Simulation summary

Formula & Symmetry & Case & Method & Remark & Result \\
\hline
Na2Mn2CS & P4mm & - & DFT (PBEsol) & - & net moment 0.34 μB/atom \\
Zr2Fe3Ge & P63/mmc & uniaxial [0001] strain of +3% & PW91 & - & net moment 0.68 μB/atom \\
Cs2HgS2O6 & R-3m & - & BLYP & - & mean electron mass 0.44 m_e \\
NiAg2Hg & C2/m & (100) in-plane biaxial strain of -1.6% & DFT (PBE) & - & lattice constant a 10.63 Å; lattice constant b 2.936 Å; lattice constant c 4.669 Å; density 11.65 g/cm³; mean distance to the nearest neighbour 2.700 Å; shortest distance from Hg to its first shell of neighbours 2.758 Å \\
Ga2InAl2N5 & R3m & (0001) in-plane biaxial strain of -1% & DFT-LDA & - & theoretical band gap 1.79 eV \\
TiSiC2 & P63mc & on the lattice of HfSiC2 & GW (G₀W₀@PBEsol) & - & theoretical band gap 1.70 eV \\
Cu2InAlO4 & P-3m1 & - & DFT (PBEsol) & - & volume 11.8 Å³/atom \\
Zn2RuPt & P4/mmm & under an applied pressure of 2 GPa & DFT (PBEsol) & - & lattice constant a 2.977 Å; lattice constant c 6.046 Å; density 13.23 g/cm³; mean distance to the nearest neighbour 2.581 Å; mean distance from the Zn site to its 14 nearest neighbours 2.763 Å \\
NbSe2 (niobium(IV) selenide) & - & 2D form & DFT (PBE) & - & work function 5.54 eV \\
HfTiSnSiO8 & I-4m2 & - & HSE06 hybrid DFT & - & theoretical smallest direct gap 4.453 eV \\
In5AlP2As4 & Pm & -2.4% biaxial strain in the (001) plane, other dimensions held & DFT (PBE) & - & energy relative to the unstrained cell 13.54 meV/atom; mean in-plane stress, positive in tension -3.533 GPa \\
LaLuAl2O6 & P4/mmm & - & LAK & doubtful & hole mass (harmonic mean over directions) 0.886 m_e \\